ordered Ga0.5Al0.5P in No. 156 (+1% [11-20] uniaxial strain) was studied in PBEsol on HSE06 bands with spin–orbit coupling (remark: doubtful), where its hole mobility at 300 K (along the stress) equals 135.9 cm²/(V s). B3N2P in No. 119 (-0.8% [110] uniaxial strain) was studied in PBEsol on HSE06 bands with spin–orbit coupling (remark: doubtful), where its hole mobility at 300 K (along the stress) equals 184.9 cm²/(V s).